Simulation summary

bare Mo(110), surface Mo atom (bonded to 10 Mo, and to Si of the adsorbate; 0.1 Å below the adsorbate-free surface's top heavy atom) beside the adsorbed product of the step SiCl4 → SiCl3* + Cl*, coverage 0.89 per nm² by PBEsol ΔSCF on r2SCAN+rVV10 geometries (remark: its lab check passed, but had no case like this; the product may have lower forms) -> core-level Mo 3d5/2 binding energy (from the Fermi level, calibrated to one measured line) 227.43 eV, core-level Mo 3d5/2 binding-energy shift (relative to the substrate's own line) -0.47 eV